Calculated properties

Compound	Symmetry	Case	Functional	Remark	Result
monoclinic IrPtSi2	P21/m	(001) biaxial strain, ε = -0.75%	revTPSS	-	density of electronic states g(E) within roughly 0.2 eV on either side of the Fermi level 0.131 states/eV per atom
hexagonal Sc6CoTe2	P-62m	-1.5% uniaxial strain parallel to [0001]	DFT (LDA)	-	density of electronic states g(E) within roughly 0.2 eV on either side of the Fermi level 1.256 states/eV per atom
orthorhombic CrZn3As2Cl2	Cmm2	shear strain of +6.75% between the [010] and [001] directions	PW91	-	density of electronic states g(E) within roughly 0.2 eV on either side of the Fermi level 0.230 states/eV per atom; spin polarization near the Fermi level 94.63 %; largest local magnetic moment (spin contribution) 3.691 μ_B
oP10-CrB4	-	-	DFT (LDA)	-	density of electronic states g(E) within roughly 0.2 eV on either side of the Fermi level 0.082 states/eV per atom
K2NiF4-type Cs2AgF4	I4/mmm	-	DFT-PBE	doubtful: a missing or small moment may come from starting with too little spin, or none	density of electronic states g(E) within roughly 0.2 eV on either side of the Fermi level 0.475 states/eV per atom
orthorhombic Hf2CSi	Pmmn	-	optB88-vdW	-	density of electronic states g(E) within roughly 0.2 eV on either side of the Fermi level 0.232 states/eV per atom
trigonal HfTi2N3	P-3m1	-	DFT-r2SCAN	-	density of electronic states g(E) within roughly 0.2 eV on either side of the Fermi level 0.335 states/eV per atom
monoclinic ordered Si0.5Ge0.5	C2/c	-	DFT-PBEsol	-	density of electronic states g(E) within roughly 0.2 eV on either side of the Fermi level 0.162 states/eV per atom
tetragonal FeCo2Pd	P4mm	-	revPBE	-	density of electronic states g(E) within roughly 0.2 eV on either side of the Fermi level 0.844 states/eV per atom; average v_F 3.398 10⁵ m/s; spin polarization near the Fermi level -62.04 %; largest local magnetic moment (spin contribution) 2.815 μ_B
B27 TiSi	-	-3.6% uniaxial strain parallel to [010]	DFT-r2SCAN	-	density of electronic states g(E) within roughly 0.2 eV on either side of the Fermi level 0.316 states/eV per atom; E(ε) − E(0) 14.43 meV per atom; longitudinal stress in uniaxial tension (+) or compression (−) -8.200 GPa
HfZrSi3	Cc	-3.6% biaxial strain in the (001) plane, other dimensions held	DFT-r2SCAN	-	density of electronic states g(E) within roughly 0.2 eV on either side of the Fermi level 0.440 states/eV per atom; ⟨σ_∥⟩ (tension positive) -13.36 GPa
MoAlB MAB phase	Cmcm	pressurized to 5 GPa	DFT-r2SCAN	-	density of electronic states g(E) within roughly 0.2 eV on either side of the Fermi level 0.210 states/eV per atom
trigonal Ge3S4Se2	P-3m1	-	DFT-r2SCAN	-	density of electronic states g(E) within roughly 0.2 eV on either side of the Fermi level 0.108 states/eV per atom
monoclinic CaIn2C2	P2/m	using the CaGa2C2 cell parameters	DFT (LDA)	-	density of electronic states g(E) within roughly 0.2 eV on either side of the Fermi level 0.336 states/eV per atom
trigonal TiWC	P3m1	-	DFT-PBE	-	density of electronic states g(E) within roughly 0.2 eV on either side of the Fermi level 0.328 states/eV per atom; average v_F 2.192 10⁵ m/s; unscreened plasma energy averaged over polarisation directions 1.639 eV; ħω_p,ab 1.538 eV; c-axis Drude plasma frequency 1.825 eV; direction-averaged ρλ 46.28 10⁻¹⁶ Ω m²
orthorhombic ordered Zr0.5Ti0.5Si	Pmn21	(001) biaxial strain, ε = +0.5%	DFT (LDA)	-	density of electronic states g(E) within roughly 0.2 eV on either side of the Fermi level 0.292 states/eV per atom